| Crystal | Symmetry | Case | Functional | Remark | Total magnetic moment per cell [Bohr magnetons] |
|---|---|---|---|---|---|
| triclinic ThTlTe2Cl | P-1 | substitutional selenium on the chlorine site (Se_Cl), substitution level 1/6 | B3PW91 | doubtful | 1 |